First-principles data

hybrid DFT (HSE06) predicts that the Sr-Cu pair (Sr_Hf–Cu_i) in m-HfO2 (charge +2, spin 1/2, about C1 symmetry, nucleus: Hf with 7 O at 2.02 to 2.29 Å, 3.93 Å from the atom with the most spin) (remark: the isotropic part lacks core polarization) has a principal ¹⁷⁷Hf hyperfine value (smallest in size) of 3.71 MHz, a principal ¹⁷⁷Hf hyperfine value (middle in size) of 3.76 MHz and a principal ¹⁷⁷Hf hyperfine value (largest in size) of 12.9 MHz.